r²SCAN gives cubic NaSr$_2$TcH$_6$ (space group Fm-3m, cubic) a per-atom electron population of the occupied Tc(4d) states of 6.8, a VBM-referenced center of mass of the occupied Tc 4d partial DOS of -0.82 eV, a per-atom electron population of the occupied H(1s) states of 1.4 and a VBM-referenced center of mass of the occupied H 1s partial DOS of -3.90 eV.
r²SCAN gives monoclinic K$_4$AmNb$_5$O$_{15}$ (space group C2/m, monoclinic) a formation energy per atom of -2.84 eV/atom.
r²SCAN gives LiAgHg2Br6 (space group R-3) a r2SCAN band gap without spin-orbit coupling of 1.62 eV.
r²SCAN predicts that CoSn (space group Pnma) has a ratio of bulk to shear moduli (K/G) of 1.93, a longitudinal sound velocity of 4.39 km/s, a transverse wave speed c$_T$ of 2.43 km/s, a mean sound speed of 2.71 km/s, a θ$_{Debye}$ of 314 K and an amorphous limit of the lattice thermal conductivity of 0.78 W/(m K).
r²SCAN gives monoclinic MgAg$_4$Sb (space group C2/m, monoclinic) an elastic stiffness constant C$_{11}$ of 106 GPa, an elastic stiffness constant C$_{12}$ of 63.0 GPa, an elastic stiffness constant C$_{13}$ of 61.9 GPa, an elastic stiffness constant C$_{22}$ of 98.5 GPa, an elastic stiffness constant C$_{23}$ of 58.5 GPa and an elastic stiffness constant C$_{33}$ of 125 GPa.
r²SCAN gives triclinic LaTaN$_3$ (space group P1, triclinic) a r2SCAN band gap without spin-orbit coupling of 1.75 eV.
r²SCAN predicts that orthorhombic Ag$_5$In (space group Amm2, orthorhombic) has a small-sphere absorption in water over the 400–700 nm range of 17 μm²/μm³ and a small-sphere absorption in water over the 700–1350 nm range of 1.8 μm²/μm³.
r²SCAN gives hexagonal Sc$_3$AuC (space group P-6, hexagonal) a ħω_p of 2.40 eV, a v$_F$,rms of 2.05 ×10⁵ m/s, an electrical resistivity times electron MFP of 18.7 ×10⁻¹⁶ Ω m², a plasma frequency along the direction where it is lowest of 2.35 eV, a maximum plasma frequency of 2.51 eV and a best-axis ρλ of 17.8 ×10⁻¹⁶ Ω m².